First-principles data

Within CCSD(T)//ωB97X-D3(BJ), gaseous Ni(NH3) (name: amminenickel) (remark: not checked against measurements; a ground state's spin is unsure; not a one-electron transition, so may not be a spectrum's first strong band) is found to have a VIE of 5.77 eV and a vertical EA of 0.49 eV.
gaseous ScH(NHMe)2 (name: hydridobis(methylamido)scandium) was studied in B2GP-PLYP-D3(BJ)//ωB97X-D3(BJ) (remark: not checked against measurements), where its VIE equals 8.58 eV, its adiabatic ionisation potential (AIP) for forming the rearranged cation equals 6.60 eV, its electron affinity (adiabatic) equals 0.23 eV and its vertical detachment energy (VDE) of the anion equals 0.54 eV.
gaseous Mo(O)Me (name: methyloxomolybdenum) was studied in B2GP-PLYP-D3(BJ)//ωB97X-D3(BJ) (remark: not checked against measurements), where its VIE equals 7.63 eV and its ionization energy (adiabatic) equals 7.43 eV.
gaseous SiH2(NMe2) (name: (dimethylamido)dihydridosilicon) was studied in ωB97M-V//ωB97X-D3(BJ) (remark: not checked against measurements), where its VIE equals 7.00 eV, its ionization energy (adiabatic) equals 6.20 eV, its vertical EA equals 0.40 eV, its electron affinity (adiabatic) equals 1.17 eV and its vertical detachment energy (VDE) of the anion equals 1.96 eV.
gaseous TeOF (name: fluorooxotellurium) was studied in PBE0-D3(BJ)//ωB97X-D3(BJ) (remark: not checked against measurements), where its VIE equals 9.59 eV, its ionization energy (adiabatic) equals 9.52 eV, its vertical EA equals 1.69 eV and its vertical detachment energy (VDE) of the anion equals 1.97 eV.
Within PBE0-D3(BJ)//ωB97X-D3(BJ), gaseous BCl3(NCMe) (name: (acetonitrile)trichloroboron) (remark: not checked against measurements) is found to have a VIE of 9.69 eV, an ionization energy (adiabatic) of 9.37 eV, an electron affinity (adiabatic) of 1.40 eV and a vertical detachment energy (VDE) of the anion of 3.16 eV.
Within PBE0-D3(BJ)//ωB97X-D3(BJ), gaseous AlMe3(NCMe) (name: (acetonitrile)trimethylaluminium) (remark: not checked against measurements) is found to have a VIE of 8.36 eV, an ionization energy (adiabatic) of 7.50 eV, an electron affinity (adiabatic) of 0.54 eV and a vertical detachment energy (VDE) of the anion of 1.98 eV.
Within ωB97M-V//ωB97X-D3(BJ), gaseous TiH(NHMe)3 (name: hydridotris(methylamido)titanium) (remark: not checked against measurements) is found to have a VIE of 8.68 eV, an adiabatic ionisation potential (AIP) for forming the rearranged cation of 6.19 eV, an electron affinity (adiabatic) of 0.47 eV and a vertical detachment energy (VDE) of the anion of 1.04 eV.
Within B2GP-PLYP-D3(BJ)//ωB97X-D3(BJ), gaseous HCl (name: hydrogen chloride) is found to have a VIE of 12.62 eV.
gaseous Rh(OH) (name: hydroxorhodium) was studied in CCSD(T)//ωB97X-D3(BJ) (remark: not checked against measurements), where its VIE equals 8.41 eV.
Within PBE0-D3(BJ)//ωB97X-D3(BJ), gaseous NiI2 (name: nickel diiodide) (remark: not checked against measurements) is found to have a VIE of 9.29 eV and an electron affinity (adiabatic) of 3.19 eV.
Within ωB97M-V//ωB97X-D3(BJ), gaseous BH2(NMe2) (name: (dimethylamino)borane) is found to have a VIE of 9.62 eV.